Simulation summary

Crystal; Space group; Case; Method; Remark; Highest zone-center phonon [cm-1]
Si2N2O; Cmc21; +1.2% biaxial strain in the (010) plane; PBEsol; without LO-TO splitting; 1039